DFT results

We ran DFT (LDA) on a (001)-oriented surface of Sc<sub>2</sub>Ge (space group P4/nmm, #129) (22.3 Å film) (remark: doubtful: it includes the strain energy of another functional's geometry) and found that its surface energy γ is 1.09 J m-2.

In experiments on Yb4As3 (I-43d), a = 8.789 Å. When anti-Th3P4-type Yb<sub>4</sub>As<sub>3</sub> is calculated with DFT (r2SCAN), the lattice parameter a is 8.769 Å.